{"formula": "CH2NC(CH3)NC on Rh(111)", "xc": "rev-vdW-DF2", "nearest surface Rh distance from adsorbate C [Å]": 1.97, "nearest surface Rh distance from adsorbate N [Å]": 2.02, "d_max(C-N) within the adsorbate [Å]": 1.42, "d(C–C) in the adsorbate [Å]": 1.49}
{"formula": "free-electron attachment to vapor-phase SnCl4(OH2) releasing one chlorine atom and leaving SnCl3(OH2)⁻ as a loosely bound adduct of its fragments", "xc": "ωB97M-V//ωB97X-D3(BJ)", "remark": "not checked against measurements", "reaction threshold energy from thermochemistry at 0 K [eV]": -0.64}
{"formula": "amorphous HfO2 with 6.7 OH/nm²", "case": "(cyclopentadienyl)tris(dimethylamido)hafnium adsorbed on a full inhibitor layer of hexafluoroacetylacetone (enol) (bound by Hhfac + OH* → C5HO2F6* + H2O; 2.5 per nm²), 1.19 nm² supercell, gas pressure 10 Pa", "xc": "transition-state theory on rev-vdW-DF2//r2SCAN+rVV10", "remark": "not checked against measurements; one patch of a glass that a learned potential made; with estimated vibrations", "log10 of the equilibrium fractional coverage by the intact molecule at 250 °C, ignoring reactions": -10.3}
{"formula": "the reaction CH3C(CH)NCHCHNC(CH2)CH3* → CH3C(CH)NCHCHNC(CH)CH3* + H* on Al/Ni-terminated NiAl(110)", "xc": "rev-vdW-DF2", "remark": "not checked against measurements", "energy change of the surface reaction, each species adsorbed on its own [eV]": -0.13}
{"formula": "AlCl3 adsorbed on fluorinated MgO(111), with 13.1 bridging F per nm²", "case": "adsorbed without dissociation, 1.09/nm²", "xc": "rev-vdW-DF2//r2SCAN+rVV10", "remark": "not checked against measurements; counts from the monomer, though the vapour can be largely dimers", "Ead (negative values indicate attraction to the surface) [eV]": -0.42}
{"formula": "B3 AlSb", "case": "Ni interstitial (Ni_i)", "xc": "G0W0 from r2SCAN + r2SCAN+rVV10 relaxation energies", "remark": "a lower state may be missing; spin-orbit coupling matters here, and is left out; less sure for a partly filled d or f shell; not converged with the cell's size; not checked against measurements", "trap level Et − Ev (0/1+) [eV]": 0.31}
{"formula": "isolated neutral O–Si atom pair", "case": "state: lowest found, energy reference: free atoms", "xc": "scalar-relativistic CCSD(T)", "remark": "not checked against measurements", "V(r = 0.1 Å) [eV]": 8486.9, "V(r = 0.125 Å) [eV]": 5961.4, "V(r = 0.15 Å) [eV]": 4410.3, "V(r = 0.2 Å) [eV]": 2666.6, "V(r = 0.25 Å) [eV]": 1722.8, "V(r = 0.3 Å) [eV]": 1149.1}
{"formula": "Σ17(223)[1-10] STGB in fcc Ir", "xc": "RPBE", "remark": "not checked against measurements", "W_sep (work of separation) [J m-2]": 3.45}
{"formula": "dissociation of adsorbed H2 into 2 adsorbed H atoms on Mo(321) at a Si precoverage of 16.2 nm⁻²", "case": "simulation cell of 1.11 nm² in the surface plane", "xc": "rev-vdW-DF2", "breaking H–H bond length in the transition state [Å]": 0.94, "abs(ν_imag) at the TS, rigid slab [cm-1]": 746, "transition-state net Bader charge of the adsorbate [e]": -0.29, "zero-point vibrational energy correction to the forward reaction barrier [eV]": -0.01}
{"formula": "dissociative attachment of a free electron to CHBrI2 (gas phase, products CBrI2⁻ and H)", "xc": "PBE0-D3(BJ)//ωB97X-D3(BJ)", "remark": "not checked against measurements", "reaction threshold energy from thermochemistry at 0 K [eV]": 1.45}
{"formula": "clean (0001) facet of Ru", "case": "reaction Hf(NEtMe)4 → C12H31HfN4* + H* (by C-H scission; Hf(NEtMe)4 = tetrakis(ethylmethylamido)hafnium) at a full inhibitor layer of bis(dimethylamino)dimethylsilane (bound by SiMe2(NMe2)2 → SiC6H17N2* + ½ H2; 1.9 per nm²), less one molecule per cell,, lateral cell area: 1.57 nm²", "xc": "optB88-vdW//r2SCAN+rVV10", "remark": "not checked against measurements", "saddle-point energy relative to the isolated reactants [eV]": -0.62, "reaction barrier from the adsorbed state [eV]": 0.96, "transition-state energy difference between the inhibited and uninhibited surfaces (inhibited − uninhibited, each at its best site) [eV]": 2.01, "energy of the adsorbed products relative to the separated reactants [eV]": -1.27}
{"formula": "hydroxylated (101) face of α-cristobalite (SiO2) bearing 4.9 Q³ silanols per nm²", "case": "etch step (*O)3SiCl + HF(g) → (*O)2SiClF + *OH (HF breaking the Si-O back bond), periodic slab with a lateral area of 1.63 nm²", "xc": "r2SCAN+rVV10", "length of the newly formed Si–F bond in the product [Å]": 1.59, "length of the newly formed O–H bond in the product [Å]": 0.96}
{"formula": "•N≡Ga3 center near the Si3N4 interface with polar GaN surfaces", "case": "1.0 Å into the GaN from interface 2, the N face, (000-1), of GaN against Si3N4, total charge 0, reaction: among the atoms of N• + H2, a step that breaks N-Si and forms N-H and Si-N", "xc": "HISS", "remark": "one path at one site in one model; a more direct path may be much lower; the dangling bond's spin starts on another atom; not checked against measurements", "apparent activation energy relative to the separated neutral dangling bond and gas-phase H2 [eV]": 0.71}
{"formula": "Al(111) slab", "sg": "Fm-3m, cubic", "case": "non-reconstructed", "xc": "RPBE on rescaled PBEsol geometries", "remark": "not checked against measurements", "γ_surf [J m-2]": 0.75, "experiment": "Al (Fm-3m): mean surface energy = 1.08 J/m² (solid at melting point)"}
{"formula": "a-SiN:H with 20 at.% H (Si44N62H26 model)", "case": "reaction Si-H + CH3OH → Si-OCH3 + H2 of one molecule with one Si-H bond, at one 1.47 Å bond picked for a low transition state, with the attacked Si bonded to 1 H and 3 N, and the leaving H to 1 Si, at the transition state", "xc": "r2SCAN+rVV10", "remark": "the glass is a bond-switching model", "net atomic charge on the attacked Si (Bader) [e]": 3.03, "q_Bader(leaving H) [e]": -0.48, "net atomic charge of the molecule's O from Bader analysis [e]": -1.30, "Bader charge of the transferred hydrogen [e]": 0.42}
{"formula": "TiSi2", "sg": "Fddd", "case": "Hf migration by the vacancy mechanism, on Ti's site, paired with a vacancy of Ti, axes a < b < c, rich limits set by the pure elements or spontaneous vacancies, ignoring other compounds", "xc": "PBEsol on r2SCAN geometries", "remark": "the same calculation in r2SCAN missed its lab check; an upper bound; diffusion in real samples may be far faster", "diffusion activation energy at the equilibrium vacancy concentration under Ti-rich conditions [eV]": 8.08, "diffusion activation energy at the equilibrium vacancy concentration under Si-rich conditions [eV]": 6.08}
{"formula": "Ca adatom on freestanding h-BN monolayer with a one-ring, six-atom pore, 6 rim atoms each bonded to one H", "xc": "HSE06+rVV10 on r2SCAN+rVV10 geometries", "remark": "not checked against measurements", "activation energy for penetration of the sheet from the site where it lands [eV]": 1.85}
{"formula": "MoCl2(CO)3⁺ → MoCl(CO)3⁺ + Cl (gas phase)", "xc": "ωB97M-V//ωB97X-D3(BJ)", "remark": "not checked against measurements", "dissociation energy at 0 K [eV]": 3.20}
{"formula": "amorphous In2O3", "case": "O atom (bonded to 3 In at 2.14 to 2.15 Å), defect-free, melt-quenched sample 1", "xc": "r2SCAN with semicore states", "remark": "such values missed their lab check; a learned potential made the glass", "electric quadrupole coupling constant C_Q of the O-17 nucleus [MHz]": 3.82}
{"formula": "Ta4N5", "sg": "I4/m, tetragonal", "case": "Co at the N position (CoN), most stable of the symmetry-inequivalent sites", "xc": "RPBE on r2SCAN geometries", "remark": "not checked against measurements", "solution energy of Co relative to bulk Co and N2 [eV]": 2.79}
{"formula": "amorphous InGaZnO4", "case": "O atom (bonded to 1 In, 1 Ga and 1 Zn; 2.91 Å from the defect) at interstitial H (charge -1; as H on metal; nearest metals Zn at 1.7 Å, In at 1.9 Å, Zn at 2.6 Å, Zn at 3.4 Å and Ga at 3.4 Å)", "xc": "LAK on r2SCAN geometries", "remark": "such values missed their lab check; a learned potential made the glass; usually not the lowest form at this charge", "electric quadrupole coupling constant C_Q of the O-17 nucleus [MHz]": 3.81}
{"formula": "initially clean cubic TaN(100) after adsorption of 1.3 F atoms per nm²", "case": "lateral cell area of 0.77 nm²", "xc": "r2SCAN+rVV10", "remark": "from a provisional projection; the starting surface has a lower form", "mean F-Ta ICOHP for added F bonded to 1 Ta [eV]": -6.29, "ICOBI_avg (F–Ta) for added F with 1 F–Ta bonds": 0.69}
{"formula": "tetragonal GeO2", "case": "As–N complex (AsGe–NO), charge 0, atom: Ge with 1 N at 1.86 Å and 5 O at 1.90 to 1.96 Å, 1.9 Å from the defect", "xc": "HSE06 ΔSCF on r2SCAN geometries", "remark": "such values missed their lab check", "Ge 2p BE shift vs. pristine crystal [eV]": -0.43}
{"formula": "amorphous In-Zn mixed oxide with a molar In-to-Zn ratio of 5:1", "case": "In atom (bonded to 6 O at 2.06 to 2.58 Å), defect-free, melt-quenched sample 1", "xc": "LAK on r2SCAN geometries", "remark": "such values missed their lab check, which had only other elements; a learned potential made the glass", "nuclear quadrupole interaction constant C_Q(¹¹⁵In) [MHz]": -304}